DFT results

## ReCo (Pmma, orthorhombic)
r²SCAN results
bulk elastic modulus: 297 GPa

## Co3Ga2Ge2 (R-3m, rhombohedral)
r²SCAN results
V/N: 12.7 Å^3/atom

## Sm2Lu2BiSb (I4mm, tetragonal)
the free ion's multiplets results
300 K effective moment of the f-block ion in the free-ion limit: 1.6 μ_B

## Ba3Ir2O9 (R-3m, rhombohedral)
PBE results
E_form: -1.69 eV atom⁻¹

## SrCo2SbO6 (P312, trigonal)
r2SCAN+U results
remark: the magnetic order is undecided
magnetic moment: 0.30 Bohr magnetons per atom

## K3P (P6_3/mmc, hexagonal)
PBE results
magnetic moment: 0.00 Bohr magnetons per atom

## Li2GeVO5 (P4/nmm, tetragonal)
r2SCAN+U results
E_form: -2.31 eV atom⁻¹

## Si(TeO3)2 (P2_1/c, monoclinic)
PBE results
calculated band gap: 3.26 eV

## Pr2CoCrO6 (P2_1/c, monoclinic)
r²SCAN results
shear modulus G: 97 GPa
Young's modulus E: 247 GPa

## NaMgSb (P4/nmm, tetragonal)
an optimally tuned hybrid (PBE-based, with a spin-orbit correction) results
calculated difference between the minimum direct gap and the fundamental gap with the optimally tuned hybrid functional: 0.14 eV

## La6Sb4Te7 (Pmm2, orthorhombic)
r²SCAN results
crystal density: 6.46 g/cm^3
energy above the convex hull of competing phases: 37 meV atom⁻¹
cohesive energy: 4.49 eV atom⁻¹

## Ni2TiSi (Fm-3m, cubic)
PBE results
crystal density: 6.59 g/cm^3
energy above the convex hull of competing phases: 108 meV atom⁻¹
cohesive energy: 5.46 eV atom⁻¹
DOS at EF: 0.59 per eV per atom

## Ta3C2S2 (P-3m1), no spin
PBE results
E_form: -0.81 eV atom⁻¹

## Cs2FeCl5 (P4/mmm, tetragonal)
r2SCAN+rVV10 results
E_form: -1.82 eV atom⁻¹

## PtAu7In2 (Cmmm, orthorhombic)
r²SCAN results
shear modulus G: 20 GPa
Young's modulus E: 58 GPa

## BiAl4Se5 (Amm2, orthorhombic)
HSE06 results
calculated smallest valence-to-conduction band separation at the same k-point: 2.21 eV